{"compound": "ZnCd3O4", "space_group": "Pm-3m", "method": "DFT (r2SCAN)", "remark": "doubtful: the cell and its end members may not have kept one structure", "E_mix (ref. CdO and ZnO, both Fm-3m) [meV atom⁻¹]": 77.50}